We ran rev-vdW-DF2 on the band of the antisymmetric C-H stretch of CH3 bonded to C (4 modes per cell) at the reacting site after the step O-H* + Hf(MeCp)2Me(OMe) → O-Hf(MeCp)2(OMe)* + CH4 on hydroxylated α-Al2O3(0001), with 15.3 bridging OH per nm² (1.4 nm² cell) (remark: the product may have lower forms) and found that its avg. bond length (stretching bonds) is 1.103 angstrom.